compound & method & remark & result \\
\hline
monolayer BiOBr stacked on monolayer Bi$_2$Se$_3$ & HSE06 with a spin-orbit shift & - & theoretical E$_g$(Bi$_2$Se$_3$) 0.792 eV; theoretical E$_g$(BiOBr) 3.008 eV \\
monolayer PbFI stacked on monolayer Bi$_2$Te$_2$Se & HSE06 with a spin-orbit shift & - & theoretical E$_g$(Bi$_2$Te$_2$Se) 0.506 eV; theoretical E$_g$(PbFI) 2.692 eV \\
monolayer Bi$_2$Te$_2$S stacked on monolayer phosphorene & HSE06 with a spin-orbit shift & - & theoretical E$_g$(phosphorene) 1.554 eV; theoretical E$_g$(Bi$_2$Te$_2$S) 0.576 eV \\
PtSe2 on BiTeI & HSE06 with a spin-orbit shift & - & theoretical E$_g$(BiTeI) 0.974 eV; theoretical E$_g$(PtSe$_2$) 1.741 eV \\
antimonene on BiTeI & HSE06 with a spin-orbit shift & unreliable, as it has next to no gap & theoretical E$_g$(BiTeI) 0.974 eV; theoretical E$_g$(antimonene) 1.466 eV \\